Calculated properties

| compound | space group | system | method | calculated E_gap [eV] |
|---|---|---|---|---|
| ordered Hf₀.₈Ti₀.₂C | - | (100) thin film, about 7 Å thick ({310} on the underlying cubic axes), with Si for the outermost C | HSEsol+SOC | 0.00 |
| SrCa2Pd2 | P4/mbm | (100) surface, 11.8 Å film | HSE06 | 0.00 |
| Cd₃MgZn₂Se₅Te | Cm | - | HSE06 | 1.86 |
| RhPt₂Ga₂ | P3̄m1 | - | HSE06 | 0.00 |
| Pt₄Ni₃Pd₃Cu₂ | I4/mmm | - | PBEsol | 0.00 |
| AgCu7 | - | (100) film, about 7 Å thick, with Rh for the outermost Ag | HSE06 | 0.00 |
| TiRh₈ | - | (110) thin film, about 11 Å thick ({100} on the underlying cubic axes), with Ru for the outermost Rh | HISS | 0.00 |
| SrCuMnTe₃ | P2₁/m | - | r2SCAN | 0.00 |